Computed values

When ZrNi₄ in #74 is calculated with DFT (r2SCAN), the nearest neighbours (Ni–Ni) is 2.33 Å and the nearest neighbours (Zr–Ni) is 2.63 Å.

We ran DFT (r2SCAN) on YHPo in #187 and found that its r2SCAN gap without the coupling is 1.87 eV.

When CaCrTeO₆ in #163 is calculated with r2SCAN shifted to the HSE06 gap, the refractive index at 589 nm (across c) is 2.10 and the refractive index at 589 nm (along c) is 1.93.

When Cs₂CuMnCl₆ in #129 is calculated with r2SCAN+U+rVV10, the net moment is 0.40 μB per atom.